First-principles data

Task: estimate the r²SCAN+SOC result for Na2IrH5 (Pnma).
Answer: valence spin splitting 0.00 meV, valence spin splitting coefficient α 0.00 eV Å, conduction spin splitting 0.00 meV and conduction spin splitting coefficient α 0.00 eV Å

Q: What does r²SCAN+SOC give for KTl2LuF6 (I4/m)?
A: The valence spin splitting is 0.00 meV, the valence spin splitting coefficient α is 0.00 eV Å, the conduction spin splitting is 0.00 meV and the conduction spin splitting coefficient α is 0.00 eV Å.